{"compound": "A15 Ta3Sn", "system": "substitutional Ni on the Sn site (Ni_Sn), 1/8 substitution", "method": "PET-OMat-S (machine-learned potential)", "substitution energy [eV]": 0.44}
{"compound": "intermetallic SrMg4La5", "space_group": "P4/mmm", "system": "substitutional Y on the La site (Y_La) (8-fold site), 1/20 substitution", "method": "DFT-PBEsol", "substitution energy [eV]": 0.00}
{"compound": "titanium tantalum niobium carbide TiTa2Nb5C4", "space_group": "P3m1", "system": "substitutional Sc on the Ti site (Sc_Ti), 1/4 substitution", "method": "DFT-PBEsol", "substitution energy [eV]": 0.71}
{"compound": "cobalt zinc germanide Co3Zn2Ge2", "space_group": "R-3m", "system": "substitutional Rh on the Co site (Rh_Co) (11-fold site), 1/12 substitution", "method": "PET-OMat-S (machine-learned potential)", "substitution energy [eV]": -0.48}